Compound, Symmetry, Theory, Remark, Enthalpy of mixing ΔH_mix from the C2/m end members Pt3Se4Te2 and Pt3Se4S2 [meV atom⁻¹]
Pt3Se4TeS, Cm, r2SCAN+rVV10, doubtful: it includes the strain energy of another functional's geometry, 7.918